AlMg<sub>2</sub>Si<sub>2</sub> in #2
functional: DFT-r2SCAN
interband ε2 (0.5 eV): 53
interband ε2 (0.75 eV): 37
interband ε2 (1 eV): 30
interband ε2 (1.25 eV): 23
interband ε2 (1.5 eV): 22
interband ε2 (2 eV): 26

Tl2CeMgSe4 in P2/m
functional: r²SCAN+rVV10 shifted to the HSE06 gap
refractive index at long wavelengths: 2.88
electronic permittivity: 8.30
refractive index at 589 nm: 3.50
birefringence at long wavelengths: 0.214
birefringence at 589 nm: 0.476
onset of direct absorption at 1 per μm: 1.78 eV